Simulation summary

Crystal, Functional, Shortest distance across [Å], Interface dipole [eV]
I4/mmm WSi2(001) on I-42d ZnSnSb2(100), r2SCAN+rVV10, 2.49, 0.162